SnTi2Se6 (P-31m) was studied in rev-vdW-DF2, where its V/N equals 23.3 Å³/atom.
Within HSE06, the point defect Ga(B) in beta-BH4Na (#137) (1/8 substitution) is found to have a calculated max. energy gap near E_F of 6.892 eV and a calculated electronic gap between occupied and empty levels of 6.892 eV.
Within SCAN+rVV10, PdSSn (#198) (remark: doubtful: the gap is so narrow that the bands may be inverted) is found to have a CBM effective mass of 1.21 mₑ.
When GaAs0.5Sb0.5 (alloy, F-43m) is measured, the band gap is 0.81 eV. Within WC, AsGa2Sb (#65) is found to have a calculated band gap E_g of 0.00 eV.
Within PBEsol, the (110) AlRuTaV surface (#216) (8.7 Å slab) is found to have a density of states within about 0.2 eV of the Fermi energy of 0.784 states/eV per atom, a spin polarization near the Fermi level of 31.83 % and a maximum local spin moment of 1.803 μB.
The point defect Au(Zn)^0 in Au6CaZn6 (#191) (calculated in a cell of 39 atoms) was studied in PBEsol, where its density of states within about 0.4 eV of the Fermi energy equals 0.325 states/eV per atom.
A neutral F interstitial in CsSnGaF6 (P1) (27-atom cell) was studied in r2SCAN (remark: doubtful: differences from other cells or methods may come from unequal k-meshes, smearings or other settings), where its maximum local spin moment equals 0.450 μB.
The (001) surface of BaSe3 (Cmcm) (5.8 Å film) was studied in HSE06, where its CBM depth below vacuum equals 3.55 eV.
the (100) Al3AsSb2 surface (#119) (10.6 Å slab) was studied in HSE06, where its average nearest-neighbor distance equals 2.554 Å, its z_max − z_min of the slab's atomic positions equals 9.137 Å and its minimum atomic pair distance r_min equals 2.431 Å.
The (100) surface of Ca2Pd2Cu (Fdd2) (7.2 Å film) was studied in vdW-DF-cx (remark: doubtful: it includes the strain energy of another functional's geometry), where its surface energy per unit area equals 1.36 J m⁻².
AuPd2Te6 (#162) was studied in HSE06, where its density of states within about 0.2 eV of the Fermi energy equals 0.455 states/eV per atom.
The point defect Cu(Si) in Co2HfSi2 (#139) (1/10 substitution) was studied in OFR2, where its density of states within about 0.4 eV of the Fermi energy equals 0.551 states/eV per atom.
Within B3PW91, Cl6Fr2InLi (#225) is found to have a calculated max. energy gap near E_F of 4.553 eV and a calculated electronic gap between occupied and empty levels of 4.553 eV.
Within HSE06, the (11-20) C2CuNZr4 surface (#166) (6.6 Å slab) is found to have a calculated band gap E_g of 0.00 eV.
MgSc2Zn (#123) was studied in PET-OMAD-S (machine-learned potential), where its G_Hill equals 30.89 GPa, its Hill-averaged Young's modulus equals 78.33 GPa, its elastic stiffness constant C11 equals 86.07 GPa, its elastic stiffness constant C12 equals 44.38 GPa, its elastic stiffness constant C13 equals 48.28 GPa and its elastic stiffness constant C33 equals 60.29 GPa.
The point defect Zr(Ca) (7-fold site) in Ca5Ir3O12 (#189) (1/10 substitution) was studied in r2SCAN, where its cell parameter a equals 9.301 Å, its c-axis lattice parameter equals 3.214 Å, its avg. dopant–NN distance (7 neighbors) equals 2.192 Å and its relative change in volume per atom equals -1.167 %.
Within HSE06, the point defect Ge(Sn)^0 (next to 3 Ge and 1 Sn) in Ge2SiSn (#6) (pure-element reservoirs, 32-atom supercell) (remark: doubtful: it includes the strain energy of another functional's geometry) is found to have a defect formation energy of -0.15 eV.
AuBr2CuI4Rb2 (#69) was studied in HSE06 (remark: doubtful: the cell and its end members may not have kept one structure), where its ΔE_mix vs. I4/mmm Rb2CuAuI6 and I4/mmm Rb2CuAuBr6 equals 12.42 meV atom⁻¹.
Within HSE06, a neutral Ga-on-In antisite (next to 1 Ga, 2 Se and 1 Te) in a sheet of In2Ga4Te5Se (36-atom cell) (remark: doubtful) is found to have a CBM depth below vacuum of 3.44 eV.
Within PBEsol, CoPd2 (#12) is found to have a cell parameter a of 10.09 Å, a unit cell dimension b of 2.681 Å, a c-axis lattice parameter of 6.187 Å, a crystal density of 11.22 g/cm3, an average nearest-neighbor distance of 2.516 Å and a β angle of the conventional unit cell of 106.1 °.
Within PBEsol, an atomically thin sheet of SeTe2 (remark: doubtful) is found to have an ionization potential of 5.66 eV.
The point defect V(Au)^0 in AgAuPd2Sn4 (#164) (pure-element reservoirs, 32-atom supercell) was studied in HSE06 (remark: doubtful: it includes the strain energy of another functional's geometry), where its defect formation energy equals 1.07 eV.
Within r2SCAN+D3(BJ), MoS3TeW (#6) is found to have an enthalpy of formation of -0.78 eV per atom.
Within PBEsol, the (110) Pb3Se2Te surface (#10) (7.6 Å slab) is found to have an ionization potential of 4.86 eV.